Simulation summary

Compound & System & Method & Remark & Electron barrier with polarization pointing away from the electrode minus that with it pointing toward the electrode [eV] \\
\hline
polar tetragonal (P4mm) PbTiO$_3$(001) slab between the (001) faces of two short-circuited rhodium electrodes & 16 cation planes thick, ending in TiO2 below and PbO above, fcc Rh strained to fit the film, abrupt single-domain model, at the bottom electrode & RPBE on r2SCAN+rVV10 geometries & the same calculation in r2SCAN+rVV10 missed its lab check; carriers spilled into the film in r2SCAN+rVV10, so barriers and fields reflect a pinned band edge, not the interface; includes any change in the interface's bonding & 1.14 \\
short-circuited TiC(111)/ZrO$_2$(001)/TiC(111) capacitor with a polar Pca2_1 film and Ti-terminated electrodes & 8 cation planes thick, rock-salt TiC strained to fit the film, abrupt single-domain model, polarization counted from cubic fluorite & spin-polarized r2SCAN+rVV10 on geometries relaxed without spin & the same calculation in r2SCAN+rVV10 missed its lab check; includes any change in the interface's bonding & 0.13 \\
(111)-oriented polar orthorhombic HfO$_2$ (space group Pca2_1) between short-circuited (0001)-oriented ruthenium electrodes & 6 cation planes thick, hcp Ru strained to fit the film, abrupt single-domain model, polarization counted from cubic fluorite, with 1/2 N added for each outermost cation at its top interface, at the bottom electrode & PBEsol on r2SCAN+rVV10 geometries & the same calculation in r2SCAN+rVV10 missed its lab check; includes any change in the interface's bonding & -0.13 \\
short-circuited IrO$_2$(100)/Hf$_{0.5}$Zr$_{0.5}$O$_2$(001)/IrO$_2$(100) capacitor with a polar Pca2_1 film and O-terminated electrodes & 8 cation planes thick, ordered alloy, rutile IrO2 strained to fit the film, abrupt single-domain model, polarization counted from cubic fluorite, with 1/2 O removed and 1/2 F added for each outermost cation at its top interface, at the bottom electrode & TASK on r2SCAN+rVV10 geometries & the same calculation in r2SCAN+rVV10 missed its lab check; an electrode reconstructed; includes any change in the interface's bonding & 2.24 \\
wurtzite-type Al$_{0.67}$Sc$_{0.33}$N(0001) capacitor with Ti-terminated TiN(111) electrodes at zero bias & 8 cation planes thick, ordered alloy with zigzag chains of the rarer cation, rock-salt TiN strained to fit the film, abrupt single-domain model, with Hf in place of all the outermost cations at its top interface, at the top electrode & LDA on r2SCAN+rVV10 geometries & the same calculation in r2SCAN+rVV10 missed its lab check; the electrode is strained by up to 5.6%; includes any change in the interface's bonding & -0.13 \\
a shorted capacitor of polar (Pca21) ZrO2 (111) between Ru(0001) electrodes & 6 cation planes thick, hcp Ru strained to fit the film, abrupt single-domain model, polarization counted from cubic fluorite, with 1/2 O removed and 1/2 F added for each outermost cation at its top interface, at the bottom electrode & PBEsol with a finer k-mesh on r2SCAN+rVV10 geometries & the same calculation in r2SCAN+rVV10 missed its lab check; includes any change in the interface's bonding & -0.24 \\
w-AlN(0001) capacitor (Pt(111) electrodes, shorted, V = 0) & 8 cation planes thick, fcc Pt strained to fit the film, abrupt single-domain model, with 2/3 N added for each outermost cation at its top interface, at the top electrode & TASK on r2SCAN+rVV10 geometries & the same calculation in r2SCAN+rVV10 missed its lab check; an electrode reconstructed; includes any change in the interface's bonding & 0.52 \\